Computed values

Compound	System	Functional	Mo–C separation for the bond that undergoes scission in the reaction [Å]	Bond order (Mayer) of the Mo–C bond broken on going from reactants to products	Zn–C separation for the bond that undergoes scission in the reaction [Å]	Bond order (Mayer) of the Zn–C bond broken on going from reactants to products	Mo-C bond distance (bond that forms during the reaction) [Å]	Mo-C MBO (bond formed on reaction)
the reactant complex of the gas-phase ligand exchange Mo(CH2CHCH2)4 + Zn(C2H5)2 → Mo(CH2CHCH2)3(C2H5) + Zn(CH2CHCH2)(C2H5)	singlet	ωB97X-D3(BJ)	2.28	1.84	1.96	0.96	5.18	0.00